| Formula | System | Functional | Remark | Result |
|---|---|---|---|---|
| a-HfO2 functionalized with OH at 6.7 groups/nm² | Cl atom (in Cl3Zr; bonded to Zr; one of 2 alike) of the adsorbed product of the step O-H* + ZrCl4 → O-ZrCl3* + HCl, adsorbed at a surface density of 0.84 × 10¹⁴ per cm² | HSE06 ΔSCF on r2SCAN+rVV10 geometries | its lab check passed, but had no case like this; one small patch, and a learned potential made the glass; the product may have lower forms | Cl 2p3/2 binding energy (referenced to the vacuum level of the adsorbate-free surface, calibrated to one measured line) 203.09 eV |
| bare α-Al2O3(0001) | Cl atom (in Cl2OW; bonded to W) of reacted WOCl4 (split into Cl2OW (on Al and O) and 2 × Cl (on Al)), coverage 0.73 per nm² | HSE06 ΔSCF on r2SCAN+rVV10 geometries | its lab check passed, but had no case like this; other products may be lower; less sure, as electrons probably drifted into a level that the hole pulls down | Cl 2p3/2 binding energy (referenced to the vacuum level of the adsorbate-free surface, calibrated to one measured line) 204.40 eV |
| fluorinated wurtzite ZnO(10-10) slab, 11.9 F per nm² | Cl atom (in Cl3Si; bonded to Si; one of 3 alike) of reacted SiCl4 (split into Cl3Si (on O) and Cl (on Zn)), adsorbed at a surface density of 0.75 × 10¹⁴ per cm² | HSE06 ΔSCF on r2SCAN+rVV10 geometries | its lab check passed, but had no case like this; the surface is metastable, as it has a lower form; other products may be lower | Cl 2p3/2 binding energy (referenced to the vacuum level of the adsorbate-free surface, calibrated to one measured line) 206.90 eV |
| bare β-Si3N4(0001) | Cl atom (bonded to Ta; Cl-Ta 2.30 Å) of intact adsorbed TaCl5, coverage 0.67 per nm² | HSE06 ΔSCF on r2SCAN+rVV10 geometries | its lab check passed, but had no case like this; the surface is metastable, as it has a lower form; partly dissociated, with a bond stretched by over 18%; less sure, as electrons probably drifted into a level that the hole pulls down | Cl 2p3/2 binding energy (referenced to the vacuum level of the adsorbate-free surface, calibrated to one measured line) 205.29 eV |
| pristine Ru(0001) | Cl atom (bonded to 3 Ru of the surface; one of 2 alike) of reacted WCl6 (split into Cl4W (on Ru) and 2 × Cl (on Ru)), adsorbed at a surface density of 0.99 × 10¹⁴ per cm² | r2SCAN ΔSCF on r2SCAN+rVV10 geometries | its lab check passed, but had no case like this; other products may be lower | Cl 2p3/2 binding energy (referenced to the Fermi level, calibrated to one measured line) 198.80 eV |